Computed values

Crystal & Symmetry & Functional & Remark & Result \\
\hline
Co2PAs & Pmc21 & GGA-PBE & - & density of states within about 0.2 eV of the Fermi energy 0.556 states/eV per atom \\
CrTiN2 & P63/mmc & GGA-PBE & doubtful & density of states within about 0.2 eV of the Fermi energy 0.384 states/eV per atom; spin polarization near E_F -11.68 % \\